the gas-phase reaction GaH2(OEt) → GaH(OEt) + H; a collision-limit estimate on ωB97M(2)//PBE0-D3(BJ) (remark: not checked against measurements); log10 of an upper bound on the high-pressure rate constant in s⁻¹ (200 °C): -20.0; log10 of an upper bound on the high-pressure rate constant in s⁻¹ (300 °C): -13.6; log10 of an upper bound on the high-pressure rate constant in s⁻¹ (400 °C): -9.1
gas-phase reaction Si(nPr)4 → Si(nPr)3 + nPr; a collision-limit estimate on CCSD(T)//PBE0-D3(BJ) (remark: not checked against measurements); log10 of an upper bound on the high-pressure rate constant in s⁻¹ (200 °C): -19.7; log10 of an upper bound on the high-pressure rate constant in s⁻¹ (300 °C): -12.6; log10 of an upper bound on the high-pressure rate constant in s⁻¹ (400 °C): -7.5